First-principles data

We ran r2SCAN meta-GGA on F-doped GaN (P63mc, 1.39% of N sites substituted, 6.1×10²⁰ cm⁻³) (periodic array of neutral dopants, at the undoped r2SCAN lattice, third-lowest competing form, site symmetry 3m) (remark: not checked against measurements) and found that its energy relative to the preferred form with site symmetry m is 0.40 eV, its mean F nearest-neighbour bond length is 2.162 Å, its distance from F to its closest neighboring atom is 1.837 Å, its maximum nearest-neighbor (NN) distance d_max of F is 2.270 Å and its deviation of the fluorine position from the ideal site is 0.70 Å. When MgZnO2 (Pmc2₁) with 12.5% Ge substitution for Zn (2.6×10²¹ cm⁻³) (ordered alloy, periodic array of neutral dopants, at the undoped r2SCAN lattice, lowest competing form, site symmetry m) is calculated with r2SCAN meta-GGA (remark: not checked against measurements), the energy relative to the preferred form with site symmetry m is 0.14 eV, the mean Ge nearest-neighbour bond length is 2.226 Å, the distance from Ge to its closest neighboring atom is 1.908 Å, the maximum nearest-neighbor (NN) distance d_max of Ge is 3.168 Å and the deviation of the germanium position from the ideal site is 0.12 Å.